First-principles data

When the gas-phase dissociative electron attachment e⁻ + IrF → Ir⁻ + F is calculated with CCSD(T)//ωB97X-D3(BJ) (remark: not checked against measurements; includes a large, rough spin-orbit shift), the thermodynamic threshold energy at 0 K is 2.37 eV.

We ran PBE0-D3(BJ)//ωB97X-D3(BJ) on the gas-phase dissociative electron attachment e⁻ + n-C3F7OCH3 → CH3OCF2CFCF3 + F⁻ (parent molecule: heptafluoropropyl methyl ether) (remark: not checked against measurements) and found that its thermodynamic threshold energy at 0 K is 1.58 eV.

We ran PBE0-D3(BJ)//ωB97X-D3(BJ) on the gas-phase electron–MoF₃Cl₃ collision process yielding the MoF₂Cl₃⁺ fragment ion, a neutral F atom and 2 free electrons (remark: not checked against measurements) and found that its thermodynamic threshold energy at 0 K is 12.27 eV.

We ran PBE0-D3(BJ)//ωB97X-D3(BJ) on the gas-phase dissociative ionization e⁻ + HfMe → Hf + CH3⁺ + 2 e⁻ (remark: not checked against measurements; an atom's spin-orbit lowering may be too small) and found that its thermodynamic threshold energy at 0 K is 12.95 eV.

We ran r2SCAN-D4//ωB97X-D3(BJ) on electron ionization of gaseous TaCl₂(NH₂) with neutral loss of TaCl₂ to leave NH₂⁺ and 2 free electrons (remark: not checked against measurements; a ground state's spin is unsure) and found that its thermodynamic threshold energy at 0 K is 15.47 eV.

When the gas-phase ion-pair formation e⁻ + TiCpH3 → TiH3⁺ (rearranged) + Cp⁻ + e⁻ is calculated with ωB97M-V//ωB97X-D3(BJ) (remark: not checked against measurements; unsure, as CCSD(T) disagrees), the thermodynamic threshold energy at 0 K is 9.09 eV.

We ran B2GP-PLYP-D3(BJ)//ωB97X-D3(BJ) on the gas-phase ion-pair formation e⁻ + ZrCl(OMe)3 → ZrCl(OMe)2⁺ + OCH3⁻ + e⁻ (remark: not checked against measurements) and found that its thermodynamic threshold energy at 0 K is 9.89 eV.

When the gas-phase electron–CHBrI₂ collision process yielding the CBrI₂⁺ fragment ion, a neutral H atom and 2 free electrons is calculated with r2SCAN-D4//ωB97X-D3(BJ), the thermodynamic threshold energy at 0 K is 11.19 eV.

When the gas-phase ion-pair formation e⁻ + GaMe(PH3) → Ga(PH3)⁺ + CH3⁻ + e⁻ is calculated with r2SCAN-D4//ωB97X-D3(BJ) (remark: not checked against measurements), the thermodynamic threshold energy at 0 K is 7.97 eV.

We ran PBE0-D3(BJ)//ωB97X-D3(BJ) on the gas-phase dissociative ionization e⁻ + MoO2Et → Mo(O)Et + O⁺ + 2 e⁻ (remark: not checked against measurements) and found that its thermodynamic threshold energy at 0 K is 20.42 eV.

We ran B2GP-PLYP-D3(BJ)//ωB97X-D3(BJ) on the appearance of O⁺ from gaseous CrOF₄ under electron impact (co-products: CrF₄ + 2 e⁻) (remark: not checked against measurements) and found that its thermodynamic threshold energy at 0 K is 16.92 eV.

When the gas-phase ion-pair dissociation e⁻ + SiHFClBr → SiHFCl⁺ + Br⁻ + e⁻ is calculated with r2SCAN-D4//ωB97X-D3(BJ) (remark: not checked against measurements), the thermodynamic threshold energy at 0 K is 8.89 eV.

When the gas-phase dissociative electron attachment e⁻ + SiMe2(OH)2 → SiMe2(OH) + OH⁻ is calculated with PBE0-D3(BJ)//ωB97X-D3(BJ) (remark: not checked against measurements), the thermodynamic threshold energy at 0 K is 3.92 eV.

We ran r2SCAN-D4//ωB97X-D3(BJ) on the gas-phase dissociative ionization e⁻ + Mo(PMe3) → Mo + PMe3⁺ + 2 e⁻ (remark: not checked against measurements; a ground state's spin is unsure) and found that its thermodynamic threshold energy at 0 K is 7.97 eV.

When the appearance of Br⁺ from gaseous SnHBr₃ under electron impact (co-products: SnHBr₂ + 2 e⁻) is calculated with CCSD(T)//ωB97X-D3(BJ) (remark: not checked against measurements), the thermodynamic threshold energy at 0 K is 14.84 eV.

We ran B2GP-PLYP-D3(BJ)//ωB97X-D3(BJ) on the gas-phase dissociative ionization e⁻ + SiF4(PMe3) → SiF3(PMe3) + F⁺ + 2 e⁻ (remark: not checked against measurements) and found that its thermodynamic threshold energy at 0 K is 23.89 eV.

When the gas-phase dissociative ionization e⁻ + GaMe(NH2) → Ga(NH2)⁺ + CH3 + 2 e⁻ is calculated with CCSD(T)//ωB97X-D3(BJ) (remark: not checked against measurements), the thermodynamic threshold energy at 0 K is 9.67 eV.

When the gas-phase dissociative electron attachment e⁻ + MoCp(NH2) → MoCp⁻ + NH2 is calculated with PBE0-D3(BJ)//ωB97X-D3(BJ) (remark: not checked against measurements), the thermodynamic threshold energy at 0 K is 3.21 eV.

We ran B2GP-PLYP-D3(BJ)//ωB97X-D3(BJ) on the reaction CH₃CCl₃(g) + e⁻ → CH₃CCl₂⁻(g) + Cl(g) (parent molecule: 1,1,1-trichloroethane) (remark: not checked against measurements) and found that its thermodynamic threshold energy at 0 K is 1.86 eV.

We ran CCSD(T)//ωB97X-D3(BJ) on the reaction GaH₂(AsH₃)(g) + e⁻ → GaH(AsH₃)⁻(g) + H(g) (remark: not checked against measurements) and found that its thermodynamic threshold energy at 0 K is 1.61 eV.

We ran B2GP-PLYP-D3(BJ)//ωB97X-D3(BJ) on the gas-phase ion-pair formation e⁻ + MoCpH(CO)2 → MoH(CO)2⁺ + Cp⁻ + e⁻ (remark: not checked against measurements; a ground state's spin is unsure) and found that its thermodynamic threshold energy at 0 K is 10.35 eV.

We ran r2SCAN-D4//ωB97X-D3(BJ) on the gas-phase dissociative ionization e⁻ + MoCp2Cl → MoCp2 + Cl⁺ + 2 e⁻ (remark: not checked against measurements) and found that its thermodynamic threshold energy at 0 K is 16.59 eV.

We ran CCSD(T)//ωB97X-D3(BJ) on the gas-phase dissociative ionization e⁻ + Sc(MeCp) → Sc⁺ + MeCp + 2 e⁻ (remark: not checked against measurements) and found that its thermodynamic threshold energy at 0 K is 10.10 eV.

When the loss of Cl⁻ from CF₂Cl₂ on gas-phase electron attachment to leave neutral CF₂Cl is calculated with B2GP-PLYP-D3(BJ)//ωB97X-D3(BJ) (remark: not checked against measurements), the thermodynamic threshold energy at 0 K is -0.18 eV.

We ran ωB97M-V//ωB97X-D3(BJ) on the gas-phase ion-pair formation e⁻ + BCl3(SMe2) → BCl2(SMe2)⁺ + Cl⁻ + e⁻ (remark: not checked against measurements) and found that its thermodynamic threshold energy at 0 K is 6.71 eV.

We ran B2GP-PLYP-D3(BJ)//ωB97X-D3(BJ) on the loss of Br⁻ from WOBr on gas-phase electron attachment to leave neutral WO (remark: not checked against measurements; a ground state's spin is unsure) and found that its thermodynamic threshold energy at 0 K is 0.64 eV.

When the gas-phase dissociative ionization e⁻ + ZnMe(OSiH3) → ZnMe + SiH3O⁺ (rearranged) + 2 e⁻ is calculated with CCSD(T)//ωB97X-D3(BJ) (remark: not checked against measurements), the thermodynamic threshold energy at 0 K is 11.05 eV.

We ran PBE0-D3(BJ)//ωB97X-D3(BJ) on the gas-phase dissociative electron attachment e⁻ + MoCl4(OMe) → MoCl3(OMe) + Cl⁻ (remark: not checked against measurements) and found that its thermodynamic threshold energy at 0 K is -1.14 eV.

When the gas-phase dipolar dissociation Zr(SiH₃)₄ + e⁻ → Zr(SiH₃)₃⁺ (rearranged) + SiH₃⁻ + e⁻ is calculated with CCSD(T)//ωB97X-D3(BJ) (remark: not checked against measurements), the thermodynamic threshold energy at 0 K is 6.70 eV.

We ran CCSD(T)//ωB97X-D3(BJ) on the gas-phase dissociative electron attachment e⁻ + AlH3(OMe2) → AlH3⁻ + Me2O (remark: not checked against measurements) and found that its thermodynamic threshold energy at 0 K is 0.63 eV.

We ran ωB97M-V//ωB97X-D3(BJ) on the gas-phase dissociative ionization e⁻ + SiF4(thf) → SiF3(thf) + F⁺ + 2 e⁻ (thf: tetrahydrofuran) (remark: not checked against measurements) and found that its thermodynamic threshold energy at 0 K is 24.33 eV.

We ran r2SCAN-D4//ωB97X-D3(BJ) on the reaction WFCl₄(g) + e⁻ → WFCl₃⁻(g) + Cl(g) (remark: not checked against measurements) and found that its thermodynamic threshold energy at 0 K is 1.18 eV.